Calculated properties

Within HSE06 on r2SCAN geometries, the single Shockley stacking fault (3,1) on (0001) in SiC in P63mc (4H polytype, Zhdanov numbers counted towards the Si face, under 2% tensile biaxial strain in the plane) is found to have an electron potential energy discontinuity at the fault, positive if higher on the cation-face side of -0.005 eV.